DFT results

We ran r2SCAN+rVV10 on ZnMgSi2P4 (I-4, #82) and found that its modulus of rigidity is 46 GPa and its Young modulus is 118 GPa. When Te4S (C2, #5) is calculated with derived from AMSET without the carriers' screening of phonons (r2SCAN's bands fitted to HSE06's, with spin-orbit coupling), and from the phonons' Boltzmann equation (r2SCAN+rVV10), the maximum n-type thermoelectric figure of merit at 300 K using the computed κL is 0.30. We ran Eliashberg theory (on r2SCAN's linear response, with PBEsol's spin-orbit correction) on Zr3HfN4 (Pm-3m, #221) (spin-orbit: if heavy) and found that its clean-limit coherence length (r2SCAN, with any SOC correction) is 57 nm, its relative spread of the superconducting gap over the Fermi surface (r2SCAN, with any SOC correction) is 46 % and its product λ⟨ω²⟩ of EPC constant and mean square phonon frequency in r2SCAN, with any SOC correction is 1208 meV². When WBaO3F2 (Ama2, #40) is calculated with HSE06, of the electrons alone, at long wavelengths, the birefringence Δn is 0.241 and the optical index n is 1.693. We ran r2SCAN+D4 on Ta2Nb2C3S2 (R3m) and found that its bulk modulus B is 103 GPa. When GaLaN2 (P3121, #152) is calculated with r2SCAN with the gap of HSE06, with independent particles, the max. principal RI (λ = 532 nm) is 2.63. When HfPtS4 (P-3m1, #164) is calculated with r2SCAN+rVV10, the bulk modulus B is 44 GPa. When AlInMgS4 (I-4, #82) is calculated with G0W0@r2SCAN (with r2SCAN's spin-orbit coupling added), the theoretical direct QP gap (G₀W₀+SOC) is 4.46 eV and the theoretical G₀W₀+SOC gap difference Eg(direct) − Eg(fundamental) is 0.11 eV. We ran GW (G0W0@r2SCAN) on Be2LiCsI3BrCl2 (C2, #5) and found that its theoretical band gap Eg is 6.64 eV. When the (110) surface of Ba2TiNbO6 (Fm-3m) is calculated with r2SCAN meta-GGA, the workfunction is 3.07 eV. When the (101) surface of AgTlGeTe3 (P4/mcc, #124) is calculated with r2SCAN meta-GGA (remark: perhaps lowered by a distortion), the surface energy is 0.23 J m-2. When ZrBr2 (P63/mmc) (temperature: 300) is calculated with r2SCAN+D4, the max. principal κL (300 K, BTE, r2SCAN) is 21.28 W m⁻¹ K⁻¹, the mean κ_lat at 300 K with no phonon–isotope scattering (r2SCAN phonon BTE) is 14.84 W m⁻¹ K⁻¹, the 4ph scattering rate Γ_4ph normalised by the total rate for heat-carrying modes at 300 K (BTE with r2SCAN force constants) is 4.4 %, the κ-weighted median phonon MFP (r2SCAN, BTE, 300 K) is 71.0 nm, the r2SCAN-BTE κl ∥ a at 300 K is 21.28 W m⁻¹ K⁻¹ and the κph(300 K) parallel to b from the Peierls–Boltzmann equation at the r²SCAN level is 21.28 W m⁻¹ K⁻¹. We ran r2SCAN+rVV10 on Mo4Te5Se3 (Pm, #6) and found that its density ρ is 7.25 g/cc, its E_compound − E_competing phases is 85 meV per atom, its cohesive energy Ec is 4.11 eV per atom and its N(EF) is 0.16 per eV per atom. When CoReTb (Imma, #74) is calculated with r2SCAN meta-GGA, the density ρ is 12.95 g/cc, the E_compound − E_competing phases is 70 meV per atom and the N(EF) is 0.84 per eV per atom. When InSe (Pbca, #61) is calculated with r2SCAN+rVV10, the average volume per atom is 26.8 Å^3/atom. When Al2Be3Cu (P63/mmc, #194) is calculated with r2SCAN meta-GGA, the average volume per atom is 10.8 Å^3/atom. When the (10-10) surface of RuTc3Y2 (P63/mmc, #194) is calculated with r2SCAN meta-GGA, the workfunction is 2.97 eV. When the (041) surface of LaO(O2) (Cmcm) is calculated with r2SCAN meta-GGA, the surface energy is 0.73 J m-2. When WTaC2 (Imm2, #44) is calculated with r2SCAN meta-GGA, the net spin moment is 0.07 μB/atom. When Nd3O4F (R-3m) is calculated with r2SCAN meta-GGA, the E_form is -3.79 eV per atom. We ran DFT (PBEsol) on the (21-30) surface of FeAl3N4 (P63mc) and found that its surface energy is 2.02 J m-2. We ran r2SCAN meta-GGA on AuYS2 (R-3m, #166) and found that its net spin moment is 0.00 μB/atom. We ran HSE06, on the structure from r2SCAN+U on Li6Mg3CrGe2O12 (Pm) and found that its ε∞ is 2.86. We ran r2SCAN meta-GGA on V7SbO20 (P4/n, #85) and found that its ε∞ is 5.87. When FeBiO3 (Cm, #8) is calculated with r2SCAN+U, an upper bound, the polarization switching barrier is 117.9 meV per atom. When Cu2Y2O5 (Pmmn, #59) is calculated with r2SCAN+U, the density ρ is 5.12 g/cc and the E_compound − E_competing phases is 55 meV per atom. When Ba2Zn5O7 (Cmc21) is calculated with r2SCAN meta-GGA, the static dielectric constant ε0 is 12.3. When ZnSc2B6 (R-3m, #166) is calculated with r2SCAN meta-GGA, the density ρ is 4.16 g/cc, the E_compound − E_competing phases is 126 meV per atom, the cohesive energy Ec is 5.67 eV per atom and the N(EF) is 0.27 per eV per atom. When BiHg2Ca2Na2K2SbAs2 (Pmn21, #31) is calculated with r2SCAN with spin-orbit coupling, the Eg (r2SCAN+SOC) is 0.00 eV. When InAgMg3Ba (P-6m2, #187) is calculated with r2SCAN meta-GGA, the bulk modulus B is 38 GPa. We ran Boltzmann equation in r2SCAN+rVV10 on Ga3InSe4 (Pnma, #62) (temperature: 300) and found that its BTE-calculated mean phonon thermal conductivity κph at 300 K using the r²SCAN functional is 5.13 W m⁻¹ K⁻¹, its smallest principal value of the lattice thermal conductivity tensor at 300 K from r²SCAN with van der Waals interactions is 2.56 W m⁻¹ K⁻¹, its lattice thermal conductivity anisotropy κ_max/κ_min at 300 K (dispersion-corrected r2SCAN) is 4, its r2SCAN+vdW average phonon linewidth-to-frequency ratio at 300 K is 0.8 % and its r2SCAN BTE coherent share of κ_lat at 300 K is 2.00 %. When Be3Ni4Li (Im-3m, #229) (spin-orbit: if heavy) is calculated with r2SCAN meta-GGA, the r2SCAN square-wire resistivity ρ (w = 8 nm, T = 300 K, any SOC correction included) is 26.2 micro-ohm cm.